GdPt2Si2 (space group #129), (100) slab, 6.3 Å film | r2SCAN | magnetization M: 1.5 μB/atom